Compound, Space group, System, Theory, Remark, Result
amorphous Si3N4 with 4.3 NH2 and 4.3 NH per nm², -, "MoO2Cl2 adsorbed on a full inhibitor layer of methanesulfonic acid (bound by MeSO3H + NH2* → CH3SO3* + NH3; 3.4 per nm²), 1.16 nm² cell", transition-state theory on ωB97M-V//r2SCAN+rVV10, not checked against measurements; one patch of a glass that a learned potential made; the slab has a lower form; with estimated vibrations, Arrhenius activation energy of molecular desorption (400 °C) 0.87 eV; log10 of the rate constant of molecular desorption in s⁻¹ (250 °C) 9.4; log10 of the rate constant of molecular desorption in s⁻¹ (400 °C) 11.3; log10 of the rate constant of molecular desorption in s⁻¹ (550 °C) 12.5
bare C54-TiSi2(001), -, "etch step HCl(g) → Cl (on 1 Ti) + H (on 1 Si and 1 Ti) (HCl breaking its H-Cl bond), 1.57 nm² cell", r2SCAN+rVV10, "the surface is metastable, as it has a lower form", zero-point correction to the activation barrier (from the adsorbed state) -0.03 eV; zero-point correction to the transition-state energy (relative to the separated reactants) 0.01 eV; zero-point correction to the adsorption energy before reaction 0.03 eV; zero-point correction to the reaction energy (from the separated reactants to the product) 0.03 eV
Sn-alloyed polar Pca2₁ ZrO₂ with Sn on 12.5% of cation sites, -, "stress-free, one SQS (Zr₂₈Sn₄O₆₄), homogeneous switching, polar layers become spacers and spacers become polar", r2SCAN+rVV10, another path to the same state is lower, volume per cation site (at the transition state) 36.09 Å³; calculated band gap (at the transition state) 4.6 eV
dissociation of adsorbed cyclo[C(CH₂CH₃)CH₂CH₂CH₂CH₂CH₂] into cyclo[C(CH₂CH₃)CH₂CH₂CH₂CH₂CH]* and H* on Ru(101̄5), -, -, rev-vdW-DF2, -, C-H distance in the transition state (breaking bond) 1.41 Å; magnitude of the transition state's imaginary frequency (rigid slab) 603 cm-1; net Bader charge on the adsorbate in the transition state -0.13 e; zero-point correction to the forward barrier -0.08 eV
trigonal SiO₂, "P3₁21, #152", "cleavage along the (101̄1) plane, α-quartz polymorph, O/O terminations, corrugated fracture surfaces overlapping by 0.76 Å along the plane normal", r²SCAN, "not checked against measurements; this cut was chosen for its relaxed work, and a flat one may break fewer bonds; the indices depend on the axes' setting, which may be turned 180° about c from the usual one", peak traction (in rigid separation) 46.3 GPa
zero-bias MIM junction of FE Hf₀.₅Zr₀.₅O₂(001) (Pca2_1) with Pt(110) on both sides, -, "8 cation monolayers, chemically ordered, fcc Pt epitaxially strained to the ferroelectric, atomically sharp interfaces, monodomain, P referenced to the Fm-3m fluorite phase, layers counted along P", r2SCAN+rVV10, not checked against measurements; the electrode is strained by up to 5.7%; an electrode reconstructed, mean cation Bader charge in cation plane 7 2.67 e; mean cation Bader charge in cation plane 8 2.51 e
wurtzite GaN containing 8.33 at.% lanthanum relative to total cations, -, "film orientation (0001), +2% biaxial strain, single quasi-random Ga₄₄La₄N₄₈ supercell, mono-domain", PBEsol, not checked against measurements, elastic constant C11 262 GPa; elastic constant C12 99 GPa; elastic constant C13 90 GPa; elastic constant C33 291 GPa; elastic constant C44 79 GPa
Si(110) surface with all other surface sites capped by H, -, "reaction SiHCl3(g) → SiCl3* + H* (dissociative adsorption) at two top atoms that surface each other across a trough (bare Si and bare Si), 1.25 nm² surface cell", transition-state theory on HSE06-D3(BJ)//r2SCAN+rVV10, r2SCAN+rVV10 missed its lab check on barriers, "log10 of the rate of crossing the barrier in s⁻¹ (from the gas at 1 Torr, per free site, 400 °C) 3.7; log10 of the rate of crossing the barrier in s⁻¹ (from the gas at 1 Torr, per free site, 600 °C) 3.4; log10 of the rate of crossing the barrier in s⁻¹ (from the gas at 1 Torr, per free site, 800 °C) 3.2; log10 of the rate of crossing the barrier in s⁻¹ (from the gas at 1 Torr, per free site, 1000 °C) 3.2; log10 of the rate constant of crossing the barrier in s⁻¹ (from the adsorbed state, 400 °C) 11.1; log10 of the rate constant of crossing the barrier in s⁻¹ (from the adsorbed state, 600 °C) 11.4"
the gas-phase ion-pair formation e⁻ + GeH2(py) → GeH2⁻ + pyridine⁺ + e⁻, -, py: pyridine, r2SCAN-D4//ωB97X-D3(BJ), not checked against measurements, thermochemical threshold energy at 0 K 8.70 eV
the reaction Mo(N(CH3)2)4(g) + 16/3 O3(g) → Mo(s) + 8 CO2(g) + 12 H2(g) + 2 N2(g), -, -, RPBE//rev-vdW-DF2, "this method missed its lab check, putting depositions too far uphill", electronic reaction energy -37.23 eV; reaction free energy with each gas at 1 bar (200 °C) -48.76 eV; reaction free energy with each gas at 1 bar (300 °C) -50.71 eV; reaction free energy with each gas at 1 bar (400 °C) -52.68 eV
one Cl atom replacing one O atom in amorphous In-Ga-Zn oxide (In:Ga:Zn atomic ratio 5:1:6), -, "EF − E_CBM = 0, vs. ½Cl₂ and ½O₂", r²SCAN, a learned potential made the glass; not checked against measurements; some sites trap no further electrons, standard deviation over sites of the formation energy (charge +1) 0.35 eV
the gas-phase reaction Zr(OMe)4(OH2) → Zr(OMe)4 + H2O, -, -, a collision-limit estimate on PBE0-D3(BJ), not checked against measurements, log10 of an upper bound on the high-pressure rate constant in s⁻¹ (200 °C) 12.7